Calculated properties

La2RhZn3 (Pmm2), Pd substituting for Rh, 1 in 4 / r2SCAN meta-GGA / DOS near EF (about ±0.4 eV) 0.715 states/eV per atom
W₃Ta₃C₂N₄ (No. 156) / GGA-PBEsol / DOS near EF (about ±0.4 eV) 0.183 states/eV per atom / shear modulus (VRH average) 266.6 GPa / polycrystalline Young's modulus (Hill) 649.1 GPa / C11 712.9 GPa / C12 210.5 GPa / C13 179.5 GPa
rock-salt ScS (Fm-3m), B substituting for S, 12.5% B / HSE06 hybrid DFT / DOS near EF (about ±0.4 eV) 0.295 states/eV per atom
Zr₅ScN₆ (No. 12) / GGA-PBEsol / DOS near EF (about ±0.4 eV) 0.303 states/eV per atom
Nb₅Te₄ (No. 87), Ir substituting for Nb (7-fold site), 1 in 15 / GGA-PBEsol / DOS near EF (about ±0.4 eV) 0.626 states/eV per atom
Sr2Rh4AgSb3 (P-4m2), Pd substituting for Rh (site 1 of 3), 1 in 16 / HSE06 hybrid DFT / DOS near EF (about ±0.4 eV) 0.520 states/eV per atom
Al₄NiRh₃ (No. 123), Ir substituting for Rh (14-fold site), 1 in 12 / vdW-DF-C09 / DOS near EF (about ±0.4 eV) 0.360 states/eV per atom
NbTa₂VC₄ (No. 119), neutral C vacancy (next to 1 Nb, 3 Ta and 2 V), 32-atom cell / v2-sregTM / DOS near EF (about ±0.4 eV) 0.439 states/eV per atom
CuPd₂La₂ (No. 12), Zn substituting for Cu, 1 in 6 / HSE06 hybrid DFT / DOS near EF (about ±0.4 eV) 0.577 states/eV per atom
CuTaGe₂ (No. 129), neutral B in an interstitial position, 32-atom cell / DFT-LDA / DOS near EF (about ±0.4 eV) 0.287 states/eV per atom
L12 Ir₃Ti, Nb substituting for Ti, 1 in 8 / GGA-PBEsol / DOS near EF (about ±0.4 eV) 0.681 states/eV per atom
InZn₂Sc₃ (No. 123), Mg substituting for In, 25% Mg / MGGAC / DOS near EF (about ±0.4 eV) 0.635 states/eV per atom
Pt₂GeSn (No. 59), neutral Pt vacancy, 32-atom cell / HISS / DOS near EF (about ±0.4 eV) 0.300 states/eV per atom
Ga₂MnCr₃ (No. 99), Al substituting for Ga (next to 6 Cr, 4 Ga and 4 Mn), 1 in 8 / r2SCAN meta-GGA / DOS near EF (about ±0.4 eV) 0.716 states/eV per atom
Y₅La₃S₈ (No. 166), neutral La vacancy, 32-atom cell / optB86b-vdW / DOS near EF (about ±0.4 eV) 0.447 states/eV per atom
Co₄ZrHf₂Si₄ (No. 71) / HSEsol / DOS near EF (about ±0.4 eV) 0.419 states/eV per atom